Crystal  Symmetry  Theory  Result
Cs₂CaMnI₆  P-3m1, No. 164  r2SCAN with spin–orbit coupling  magnetic anisotropy constant 0.0044 MJ/m³; magnetic anisotropy energy 0.011 meV per magnetic atom
Cu2NiF9  C2  r2SCAN+U  electrons per atom (filled shells, Cu 3d) 8.6; band centre from the valence band top (filled shells, Cu 3d) -3.04 eV; electrons per atom (filled shells, Ni 3d) 7.6; band centre from the valence band top (filled shells, Ni 3d) -4.22 eV; electrons per atom (filled shells, F 2p) 5.6; band centre from the valence band top (filled shells, F 2p) -1.78 eV
UIr₂Ge₂  P4/nmm, No. 129  r2SCAN  nearest neighbours (Ir–Ge) 2.40 Å; nearest neighbours (U–Ir) 3.21 Å
Ca₂InRh₃O₈  R3m, No. 160  HSE06  theoretical band gap 2.1 eV
LiCoSe₂  P-3m1, No. 164  r2SCAN shifted to the HSE06 gap  refractive index at long wavelengths 3.49; electronic permittivity 12.2; refractive index at 589 nm 4.49; birefringence at long wavelengths 0.518; birefringence at 589 nm 1.643; onset of direct absorption at 1 per μm 1.74 eV
CuZnTi(PO₄)₃  R3c, No. 161  r2SCAN  formation energy -2.2 eV per atom
SrNiZnGa  R3m, No. 160  r2SCAN  field gradient Vzz (Ga) 11.5 ×10²¹ V/m²; field gradient's asymmetry (Ga) 0.00; quadrupole coupling size (Ga) 47.5 MHz; highest NQR line (Ga) 23.7 MHz
Ni₂IrSi  Fmmm, No. 69  r2SCAN  bulk modulus 256 GPa
CoFe3(PO4)4  Pm  r2SCAN+U  hole mass (along c) 3.9 m_e; hole mass (along b) 5.3 m_e
CsCl₄F  C2/m, No. 12  HSE06  theoretical least direct gap 3.87 eV; theoretical band gap with spin-orbit coupling 3.80 eV
Cu₂Au₃Al₂  Immm, No. 71  r2SCAN  plasma frequency 6.57 eV; rms Fermi velocity 11.1 ×10⁵ m/s; resistivity times mean free path 13.7 ×10⁻¹⁶ Ω m²; lowest plasma frequency 6.19 eV; highest plasma frequency 7.16 eV; resistivity times mean free path along best axis 12.1 ×10⁻¹⁶ Ω m²
RbZnInBr4  P21/m  r2SCAN+rVV10  distance to the next valence band 0.00 eV
Ir₃ZnGa₂  P4/mmm, No. 123  r2SCAN  theoretical band gap with spin-orbit coupling 0.00 eV
C₁₃H₁₆S₅  P2₁, No. 4  r2SCAN+rVV10  electron effective mass 4.20 electron masses
Mg₅Ru  C2/m, No. 12  r2SCAN  volume 19 Å³ per atom
Ni₆B₂As  Immm, No. 71  r2SCAN  nearest neighbours (B–B) 1.83 Å; nearest neighbours (Ni–B) 2.01 Å; nearest neighbours (Ni–As) 2.28 Å